DFT results

crystal & symmetry & functional & result \\
\hline
ThAl3 & P63/mmc & r²SCAN & field gradient Vzz (Th) 4.13 ×10²¹ V/m²; field gradient's asymmetry (Th) 0.00; quadrupole coupling size (Th) 310 MHz; highest NQR line (Th) 93.1 MHz; field gradient Vzz (Al) 0.45 ×10²¹ V/m²; field gradient's asymmetry (Al) 0.36 \\
CaNi3B2 & P6_422, No. 181 & r²SCAN & reflectance (450 nm) 44 %; reflectance (550 nm) 54 %; reflectance (633 nm) 55 %; reflectance (650 nm) 54 % \\